Computed values

Within PET-MAD-S 1.6 (machine-learned potential), MgZnS2 (P-4m2) is found to have an energy of mixing from ZnS and MgS in the F-43m structure of 13.82 meV/atom.